First-principles data

1. aqueous cleavage of the Si-As bond of SiH2(OH)-AsH2 (a cluster model of arsenic-doped silicon) by water (helped by NH3), explicit solvation by 3 further H2O, 1 mol dm⁻³ etchant, by an associative mechanism: r2SCAN-D4/SMD//B3LYP-D4 (remark: this method missed its lab check) relative Gibbs energy of the pre-reactive complex (25 °C, separated reactants as zero) 5.6 kJ/mol, activation free energy ΔG‡ from the isolated reactants to TS1 at 25 °C (H transfer with formation of the Si-O bond) 43.8 kJ/mol, ΔG(INT1, adduct) at 25 °C relative to separated reactants 28.3 kJ/mol, ΔG(isolated reactants → transition state 2) for cleavage of the Si–As bond at 25 °C 31.9 kJ/mol, relative free energy of the bond-cleaved second intermediate bearing a new group on its center (25 °C, sum of isolated reactants set to zero) -2.0 kJ/mol, Gibbs free energy of TS3 (H transfer) relative to the separated reactants at 25 °C 1.1 kJ/mol
2. the aqueous cleavage of the Si-O bond of Si(OH)3-OH by water (helped by ethylenediamine), 3 further explicit waters, etchant at 1 mol/L, associative path: PBE0-D3(BJ)/SMD//B3LYP-D4 (remark: this method missed its lab check) relative Gibbs energy of the pre-reactive complex (25 °C, separated reactants as zero) -5.5 kJ/mol, activation free energy ΔG‡ from the isolated reactants to TS1 at 25 °C (H transfer with formation of the Si-O bond) 49.3 kJ/mol, ΔG of the adduct intermediate with respect to the separate reactants at 25 °C 32.3 kJ/mol, ΔG‡ of TS2 (Si–O scission with 2 H transfers, 25 °C) measured from the separated reactants 50.4 kJ/mol, relative Gibbs energy of the post-reaction complex (25 °C, separated reactants as zero) -7.3 kJ/mol
3. F⁻ attack on a Si(OH)₂F-OSi(OH)₃ cluster representing SiO₂ with Si–O bond rupture in aqueous medium, explicit solvation by 4 further H2O, 1 mol dm⁻³ etchant, by an associative mechanism: ωB97M-V/SMD//B3LYP-D4 (remark: this method missed its lab check) relative Gibbs energy of the pre-reactive complex (25 °C, separated reactants as zero) -12.9 kJ/mol, ΔG_TS1 relative to the sum of the isolated reactants (Si–F bond making, T = 25 °C) 11.7 kJ/mol, ΔG of the adduct intermediate with respect to the separate reactants at 25 °C -15.5 kJ/mol, ΔG(isolated reactants → transition state 2) for cleavage of the Si–O bond at 25 °C 46.7 kJ/mol, relative Gibbs energy of the post-reaction complex (25 °C, separated reactants as zero) -5.1 kJ/mol
4. Hf–N bond-breaking step in wet etching of surface-oxidized hafnium nitride by aqueous HF with H₃O⁺ (Hf(OH)₃-NHHf(OH)₃ cluster), 3 additional explicit water molecules, 1 M preassociated etchant, incoming ligand binds to the metal first: PBE0-D3(BJ)/SMD//B3LYP-D4 (remark: this method missed its lab check; includes the metal's uptake of water; the metal may hold too few waters; forms with a further bridge, which can be much lower, were left out) relative Gibbs energy of the pre-reactive complex (25 °C, separated reactants as zero) -196.5 kJ/mol, ΔG_TS1 relative to the sum of the isolated reactants (Hf–F bond making, T = 25 °C) -159.2 kJ/mol, relative Gibbs energy of TS2 (Hf-N cleavage and H transfer, 25 °C, separated reactants = 0) -169.0 kJ/mol
5. the aqueous cleavage of the Si-O bond of SiF3-OSi(OH)3 (a cluster model of SiO2) by water (helped by HF), 3 further explicit waters, etchant at 1 mol/L, associative path: ωB97M-V/C-PCM//B3LYP-D4 (remark: this method missed its lab check) relative Gibbs energy of the pre-reactive complex (25 °C, separated reactants as zero) 25.7 kJ/mol
6. scission of the Sn-O linkage in Sn(CH₃)₂(OH)-OSn(OH)₂CH₃, a cluster model for a tin-oxo photoresist, by the HF₂⁻ anion in water, pathway with the entering group first bound to the metal, at 1 M etchant with 3 more explicit waters: ωB97M-V/SMD//B3LYP-D4 (remark: this method missed its lab check; includes the metal's uptake of water; the metal may hold too few waters; forms with a further bridge, which can be much lower, were left out) relative Gibbs energy of the pre-reactive complex (25 °C, separated reactants as zero) 5.2 kJ/mol, activation free energy ΔG‡ from the isolated reactants to TS1 at 25 °C (H transfer with formation of the Sn-F bond) 12.0 kJ/mol, relative free energy ΔG of IM1 at 25 °C (bond still intact, new ligand other than water at the metal centre, separated reactants taken as zero) -21.8 kJ/mol, G_rel of intermediate 2 after coordination of a new non-water ligand to the metal and before bond cleavage (25 °C, reference: separated reactants) -44.2 kJ/mol, relative free energy of TS3 (2 H transfers, 25 °C, isolated reactants = 0) -0.9 kJ/mol, G_rel of intermediate 3 (bond intact, new non-H2O ligand on metal, zero at separated reactants, 25 °C) -45.7 kJ/mol
7. the aqueous oxidation of the Si-P bond of Si(OH)3-PH2 (a cluster model of phosphorus-doped silicon) by H2O2, 3 further explicit waters, etchant at 1 mol/L, multistep oxidation: ωB97M-V/SMD//B3LYP-D4 (remark: this method missed its lab check) relative Gibbs energy of the pre-reactive complex (25 °C, separated reactants as zero) 20.3 kJ/mol, ΔG of the adduct intermediate with respect to the separate reactants at 25 °C 85.7 kJ/mol, ΔG(TS2) vs. separated reactants, P–O bond forming, Si–P and O–O bonds breaking, 2 H transfers, T = 25 °C 113.8 kJ/mol, relative Gibbs energy of the post-reaction complex (25 °C, separated reactants as zero) -410.0 kJ/mol
8. aqueous reaction SiF₃-N(SiH₃)₂ + OH⁻ (Si–N scission, SiN_x cluster model), cluster-continuum, 1 added explicit waters, etchant at 1 M, addition–elimination via an adduct: LC-ωPBE-D3(BJ)/SMD//B3LYP-D4 (remark: this method missed its lab check; with so few waters the separated reactants lie too high, so the etchant seems too reactive) relative Gibbs energy of the pre-reactive complex (25 °C, separated reactants as zero) 30.2 kJ/mol, ΔG of the adduct intermediate with respect to the separate reactants at 25 °C -107.5 kJ/mol, ΔG‡ of TS2 (Si–N scission with 2 H transfers, 25 °C) measured from the separated reactants -15.5 kJ/mol, relative Gibbs energy of the post-reaction complex (25 °C, separated reactants as zero) -121.1 kJ/mol
9. the aqueous oxidation of the Si-Si bond of SiH(OH)2-SiH3 (a cluster model of silicon) by ClO⁻, 3 further explicit waters, etchant at 1 mol/L, multistep oxidation: ωB97M-V/C-PCM//B3LYP-D4 (remark: this method missed its lab check) relative Gibbs energy of the pre-reactive complex (25 °C, separated reactants as zero) 7.8 kJ/mol, ΔG_TS1 relative to the sum of the isolated reactants (Si–O bond making, T = 25 °C) 32.0 kJ/mol, ΔG of the adduct intermediate with respect to the separate reactants at 25 °C 17.0 kJ/mol, Gibbs energy of the second transition state relative to the separated reactants (Si-O forms, Si-Si breaks and O-Cl breaks, 25 °C) 34.5 kJ/mol, relative Gibbs energy of the post-reaction complex (25 °C, separated reactants as zero) -534.3 kJ/mol
10. reaction of SiH(OH)₂-SiH₃ with H₂O₂/NH₃ in water (Si-Si bond oxidation, silicon cluster model), multi-step oxidation pathway, 3 extra explicit waters, 1 mol L⁻¹ pre-associated etchant: LC-ωPBE-D3(BJ)/SMD//B3LYP-D4 (remark: this method missed its lab check) relative Gibbs energy of the pre-reactive complex (25 °C, separated reactants as zero) 21.4 kJ/mol, ΔG_TS1 relative to the sum of the isolated reactants (Si–O bond making, T = 25 °C) 46.6 kJ/mol, ΔG of the adduct intermediate with respect to the separate reactants at 25 °C 34.2 kJ/mol, ΔG(TS2) vs. separated reactants (Si–O forming, Si–Si and O–O breaking, 2 H transfers, 25 °C) 65.1 kJ/mol, relative Gibbs energy of the post-reaction complex (25 °C, separated reactants as zero) -524.3 kJ/mol
11. the aqueous cleavage of the Si-N bond of Si(NHSiH3)F2-NHSiH3 (a cluster model of silicon nitride) by H2F3⁻, 3 further explicit waters, etchant at 1 mol/L, associative path: ωB97M-V/SMD//B3LYP-D4 (remark: this method missed its lab check) relative Gibbs energy of the pre-reactive complex (25 °C, separated reactants as zero) 27.0 kJ/mol, activation free energy ΔG‡ from the isolated reactants to TS1 at 25 °C (H transfer with formation of the Si-F bond) 41.1 kJ/mol, ΔG(INT1, adduct) at 25 °C relative to separated reactants 3.3 kJ/mol, Gibbs free energy change from the isolated reactants to the second transition state (involving 2 H transfers) at 25 °C 8.4 kJ/mol, second-intermediate free energy referenced to the free reactants (adduct, 25 °C) -10.5 kJ/mol, ΔG‡ of TS3 for Si–F formation with H transfer at 25 °C, measured from the separated reactants 3.0 kJ/mol
12. the aqueous cleavage of the Al-N bond of Al(OH)2(H2O)-NHAl(OH)2(H2O) (a cluster model of AlN) by oxalic acid, 3 further explicit waters, etchant at 1 mol/L, a path on which the metal first binds the new group: LC-ωPBE-D3(BJ)/SMD//B3LYP-D4 (remark: this method missed its lab check; includes the metal's uptake of water; the metal may hold too few waters; forms with a further bridge, which can be much lower, were left out) relative Gibbs energy of the pre-reactive complex (25 °C, separated reactants as zero) -42.4 kJ/mol, ΔG_TS1 relative to the sum of the isolated reactants (Al–O bond making, T = 25 °C) -7.7 kJ/mol, relative free energy ΔG of IM1 at 25 °C (bond still intact, new ligand other than water at the metal centre, separated reactants taken as zero) -55.8 kJ/mol, G_rel of intermediate 2 after coordination of a new non-water ligand to the metal and before bond cleavage (25 °C, reference: separated reactants) -101.9 kJ/mol, Gibbs free energy of TS3 (Al-N bond cleavage) relative to the separated reactants at 25 °C -25.0 kJ/mol, relative Gibbs energy of the post-reaction complex (25 °C, separated reactants as zero) -136.3 kJ/mol
13. Ti-O bond breaking by HF(aq) in TiO₂ modeled as a Ti(OH)₃-OTi(OH)₃ cluster, pathway with the entering group first bound to the metal, at 1 M etchant with 2 more explicit waters: ωB97M-V/C-PCM//B3LYP-D4 (remark: this method missed its lab check; includes the metal's uptake of water; the metal may hold too few waters; forms with a further bridge, which can be much lower, were left out) relative Gibbs energy of the pre-reactive complex (25 °C, separated reactants as zero) 2.6 kJ/mol, ΔG_TS1 relative to the sum of the isolated reactants (Ti–F bond making, T = 25 °C) 15.3 kJ/mol, relative Gibbs energy ΔG of the intermediate (bond uncleaved, incoming non-water group bound to the metal, 25 °C, separated reactants as zero) -40.6 kJ/mol, ΔG(isolated reactants → transition state 2) for cleavage of the Ti–O bond at 25 °C 21.2 kJ/mol, relative Gibbs energy of the post-reaction complex (25 °C, separated reactants as zero) -0.7 kJ/mol
14. Si-O bond breaking by H₃PO₄(aq) in SiO₂ modeled as a Si(OH)F₂-OSiH₃ cluster, without additional explicit water molecules, etchant 1 mol L⁻¹, associative route: ωB97M-V/C-PCM//B3LYP-D4 (remark: this method missed its lab check) relative Gibbs energy of the pre-reactive complex (25 °C, separated reactants as zero) 17.0 kJ/mol, ΔG_TS1 relative to the sum of the isolated reactants (Si–O bond making, T = 25 °C) 27.0 kJ/mol, ΔG(INT1, adduct) at 25 °C relative to separated reactants 23.0 kJ/mol, relative Gibbs energy of TS2 (hydrogen transfer, 25 °C, separated reactants as zero) 52.7 kJ/mol, second-intermediate free energy referenced to the free reactants (adduct, 25 °C) 48.3 kJ/mol, Gibbs free energy of TS3 (Si-O bond cleavage) relative to the separated reactants at 25 °C 53.1 kJ/mol
15. the aqueous cleavage of the In-O bond of In(OH)F(H2O)-OIn(OH)2(H2O) (a cluster model of In2O3) by HCl, 3 further explicit waters, etchant at 1 mol/L, its parts already together, a path on which the metal first binds the new group: ωB97M-V/SMD//B3LYP-D4 (remark: this method missed its lab check; includes the metal's uptake of water; the metal may hold too few waters; forms with a further bridge, which can be much lower, were left out) relative Gibbs energy of the pre-reactive complex (25 °C, separated reactants as zero) -111.1 kJ/mol, ΔG_TS1 relative to the sum of the isolated reactants (In–Cl bond making, T = 25 °C) -87.2 kJ/mol, relative Gibbs energy ΔG of the intermediate (bond uncleaved, incoming non-water group bound to the metal, 25 °C, separated reactants as zero) -133.1 kJ/mol, ΔG(isolated reactants → transition state 2) for cleavage of the In–O bond at 25 °C -93.3 kJ/mol, relative Gibbs energy of the post-reaction complex (25 °C, separated reactants as zero) -103.1 kJ/mol
16. the aqueous cleavage of the B-O bond of B(OH)2-OSi(OH)3 (a cluster model of borosilicate glass) by H3PO4 with H3O⁺, 3 further explicit waters, etchant at 1 mol/L, its parts already together, associative path: PBE0-D3(BJ)/SMD//B3LYP-D4 (remark: this method missed its lab check) relative Gibbs energy of the pre-reactive complex (25 °C, separated reactants as zero) 15.2 kJ/mol, ΔG_TS1 relative to the sum of the isolated reactants (B–O bond making, T = 25 °C) 51.3 kJ/mol, ΔG(INT1, adduct) at 25 °C relative to separated reactants 35.5 kJ/mol, second-intermediate free energy referenced to the free reactants (adduct, 25 °C) 58.5 kJ/mol, relative Gibbs energy of the post-reaction complex (25 °C, separated reactants as zero) 38.9 kJ/mol
17. W-O bond breaking by HF(aq) in WO₃ modeled as a WO₂(OH)-OWO₂OH cluster, pathway with the entering group first bound to the metal, at 1 M etchant with 6 more explicit waters: ωB97M-V/C-PCM//B3LYP-D4 (remark: this method missed its lab check; includes the metal's uptake of water; the metal may hold too few waters; forms with a further bridge, which can be much lower, were left out) relative Gibbs energy of the pre-reactive complex (25 °C, separated reactants as zero) -99.1 kJ/mol, activation free energy ΔG‡ from the isolated reactants to TS1 at 25 °C (H transfer with formation of the W-F bond) -68.0 kJ/mol, relative free energy ΔG of IM1 at 25 °C (bond still intact, new ligand other than water at the metal centre, separated reactants taken as zero) -131.4 kJ/mol, relative Gibbs energy of TS2 (hydrogen transfer, 25 °C, separated reactants as zero) -75.9 kJ/mol, G_rel of intermediate 2 after coordination of a new non-water ligand to the metal and before bond cleavage (25 °C, reference: separated reactants) -108.9 kJ/mol, Gibbs free energy of TS3 (W-O bond cleavage) relative to the separated reactants at 25 °C -59.0 kJ/mol
18. cleavage by aqueous H₃PO₄ of the Si–N bond of SiF₂-NH in cyclic SiF₂NH(SiH₂NH)₃, a cluster model for silicon nitride, explicit solvation by 3 further H2O, 1 mol dm⁻³ etchant, by an associative mechanism: PBE0-D3(BJ)/SMD//B3LYP-D4 (remark: this method missed its lab check) relative Gibbs energy of the pre-reactive complex (25 °C, separated reactants as zero) 16.5 kJ/mol, activation free energy ΔG‡ from the isolated reactants to TS1 at 25 °C (H transfer with formation of the Si-O bond) 47.3 kJ/mol, ΔG(INT1, adduct) at 25 °C relative to separated reactants -9.3 kJ/mol, second-intermediate free energy referenced to the free reactants (adduct, 25 °C) -6.6 kJ/mol, ΔG(isolated reactants → transition state 2) for cleavage of the Si–N bond at 25 °C 24.1 kJ/mol, relative Gibbs energy of the post-reaction complex (25 °C, separated reactants as zero) -38.7 kJ/mol
19. HF₂⁻-induced splitting of Ti(OH)₃-OTi(OH)₃ (TiO₂ model cluster) at its Ti–O bond under aqueous conditions, with 1 additional explicit H₂O, etchant 1 mol/L, path beginning with the incoming ligand binding to the metal: r2SCAN-D4/SMD//B3LYP-D4 (remark: this method missed its lab check; includes the metal's uptake of water; the metal may hold too few waters; with so few waters the separated reactants lie too high, so the etchant seems too reactive; forms with a further bridge, which can be much lower, were left out) relative Gibbs energy of the pre-reactive complex (25 °C, separated reactants as zero) -11.0 kJ/mol, ΔG_TS1 relative to the sum of the isolated reactants (Ti–F bond making, T = 25 °C) 0.8 kJ/mol, relative free energy ΔG of IM1 at 25 °C (bond still intact, new ligand other than water at the metal centre, separated reactants taken as zero) -34.4 kJ/mol, Gibbs free energy of TS2 (Ti–F bond formation) relative to the separated reactants at 25 °C -17.8 kJ/mol, G_rel of intermediate 2 after coordination of a new non-water ligand to the metal and before bond cleavage (25 °C, reference: separated reactants) -58.1 kJ/mol, Gibbs free energy of TS3 (Ti-O bond cleavage) relative to the separated reactants at 25 °C -10.1 kJ/mol
20. aqueous oxidation of the Si-H bond of SiH-H on an edge of a ten-atom cage cut from silicon and capped with H, as on a (100) face (a cluster model of silicon) by ClO⁻, reactants plus 3 explicit H2O, etchant conc. 1 M, multistep oxidative route: ωB97M-V/SMD//B3LYP-D4 (remark: this method missed its lab check) relative Gibbs energy of the pre-reactive complex (25 °C, separated reactants as zero) 35.2 kJ/mol, ΔG of the adduct intermediate with respect to the separate reactants at 25 °C 46.1 kJ/mol, ΔG‡_TS2 vs. infinitely separated reactants, H-O formation with Si-H and O-Cl scission, 25 °C 94.5 kJ/mol, relative Gibbs energy of the post-reaction complex (25 °C, separated reactants as zero) -364.8 kJ/mol
21. the aqueous oxidation of the Ge-Ge bond of GeH(GeH3)2-GeH3 (a cluster model of germanium) by H2O2 with HF, 3 further explicit waters, etchant at 1 mol/L, its parts already together, one-step oxidation: r2SCAN-D4/SMD//B3LYP-D4 (remark: this method missed its lab check) relative Gibbs energy of the pre-reactive complex (25 °C, separated reactants as zero) 22.4 kJ/mol, activation Gibbs energy ΔG‡ with respect to separated reactants, 2 Ge–O bonds forming as Ge–Ge and O–O bonds break, with H transfer, 25 °C 96.7 kJ/mol, relative Gibbs energy of the post-reaction complex (25 °C, separated reactants as zero) -324.7 kJ/mol
22. the aqueous cleavage of the Si-O bond of Si(OH)3-OSi(OH)3 (a cluster model of SiO2) by H3PO4, no further explicit waters, etchant at 1 mol/L, associative path: ωB97M-V/C-PCM//B3LYP-D4 (remark: this method missed its lab check) relative Gibbs energy of the pre-reactive complex (25 °C, separated reactants as zero) -10.3 kJ/mol, activation free energy ΔG‡ from the isolated reactants to TS1 at 25 °C (H transfer with formation of the Si-O bond) 68.0 kJ/mol, ΔG of the adduct intermediate with respect to the separate reactants at 25 °C 64.5 kJ/mol, relative Gibbs energy of the post-reaction complex (25 °C, separated reactants as zero) 24.6 kJ/mol
23. OH⁻/N(CH₃)₄⁺ etching of the Ge-H bond of the GeH₂(SiH₃)-H cluster (model for SiGe) in water, with 3 extra waters treated explicitly, 1 mol L⁻¹ preassembled etchant, direct pathway involving no adduct: LC-ωPBE-D3(BJ)/SMD//B3LYP-D4 (remark: this method missed its lab check) relative Gibbs energy of the pre-reactive complex (25 °C, separated reactants as zero) 22.2 kJ/mol, Gibbs free energy of the intermediate (bond cleaved, new group on the central atom) relative to the separated reactants at 25 °C 114.3 kJ/mol, relative Gibbs energy of the post-reaction complex (25 °C, separated reactants as zero) 17.2 kJ/mol
24. Si(NH₂)₂(OH)-NHSiH₃ + H₃PO₄ reaction in water (Si–N bond breaking, silicon nitride cluster model), explicit solvation by 6 further H2O, 1 mol dm⁻³ etchant, by an associative mechanism: ωB97M-V/SMD//B3LYP-D4 (remark: this method missed its lab check) relative Gibbs energy of the pre-reactive complex (25 °C, separated reactants as zero) -14.5 kJ/mol, ΔG_TS1 relative to the sum of the isolated reactants (Si–O bond making, T = 25 °C) 13.8 kJ/mol, ΔG(INT1, adduct) at 25 °C relative to separated reactants -22.8 kJ/mol, Gibbs free energy change from the isolated reactants to the second transition state (involving 2 H transfers) at 25 °C -9.9 kJ/mol, second-intermediate free energy referenced to the free reactants (adduct, 25 °C) -56.4 kJ/mol, G_rel of the 3rd TS (Si-O bond-forming step, T = 25 °C, zero at separated reactants) -15.7 kJ/mol